- NiCr2Se4 (space group C2/m), (40-1) surface, ending in Se over Cr, Se and Ni: r2SCAN meta-GGA γ_surf 0.66 J m-2
- (001)-oriented HfAu surface (space group P4/nmm), outermost layer Au, subsurface Hf: r2SCAN meta-GGA γ_surf 1.49 J m-2